formula, space group, functional, remark, result
Na4Mn3Si2O9, Cm, r²SCAN+U, -, total magnetic moment per atom 0.00 Bohr magnetons per atom
triclinic Hg5O3BrF, P-1, r²SCAN+rVV10, -, E_f -0.62 eV per atom
Na3Fe2O6, P1, r2SCAN meta-GGA, -, density 3.72 g/cm3; energy relative to the most stable decomposition products 53 meV/atom; atomization energy per atom 4.25 eV per atom
orthorhombic Dy3Pd2Si3, Cmcm, DFT (PBE), 4f levels left out, theoretical VBM–CBM gap 0.00 eV